Computed values

Task: estimate the DFT-PBEsol result for orthorhombic Pb3CdSeTe3 (Amm2).
Answer: lowest zone-center optical phonon frequency (negative if imaginary) 27.87 cm^-1

Q: What does DFT-r2SCAN give for the (100) surface of tetragonal PuOF (P4/nmm) (film thickness 7.8 Å)?
A: The largest single-site spin moment (m_max) is 5.002 μ_B.

Q: What does DFT-HSE06 give for the (010) surface of AgCu5 (Amm2) (7.9 Å film) (remark: doubtful: it includes the strain energy of another functional's geometry)?
A: The surface energy σ is 1.25 J m-2.

Task: estimate the DFT (LDA) result for a (10-11)-cut slab of PtAg (~9 Å thick ({20-21} of the parent hexagonal lattice), outermost Ag replaced by Zn).
Answer: mean density of states in a window of roughly ±0.2 eV centred on E_F 0.776 states/eV per atom

Task: estimate the DFT-HSE06 result for a neutral Hf vacancy defect (Vac_Hf) (site 1 of 2) in a sheet of Hf3PtS8 (simulation box of 36 atoms).
Answer: calculated widest gap in the density of states around E_F 1.784 eV and calculated highest occupied to lowest unoccupied eigenvalue gap 1.784 eV

Task: estimate the DFT-PBEsol result for orthorhombic CoNi5PdSb (I212121).
Answer: mean density of states in a window of roughly ±0.4 eV centred on E_F 1.167 states/eV per atom, near-E_F spin polarization -56.55 %, largest single-site spin moment (m_max) 1.881 μ_B and energy of mixing ΔE_mix (reference states: CoNi6Sb and CoPd6Sb, both in space group P4/mmm) 21.30 meV atom⁻¹

Task: estimate the SCAN+rVV10 result for a sheet of PtS2 (Pbca) (2 layers).
Answer: conduction band minimum below the vacuum level 3.73 eV

Q: What does DFT-HSE06 give for a Cr-on-Ag substitution (Cr_Ag) in 3R-AgInO2 (25% Cr doping) (remark: doubtful: the moment doesn't fit the electron count, so bands are partly filled on this k-mesh)?
A: The calculated widest gap in the density of states around E_F is 0.615 eV, the calculated highest occupied to lowest unoccupied eigenvalue gap is 0.000 eV, the net μ_spin per cell is 4.75 μ_B and the largest single-site spin moment (m_max) is 3.466 μ_B.
Experiment gives undoped AgInO2 (α, delafossite, R-3m) a band gap of 1.92 eV.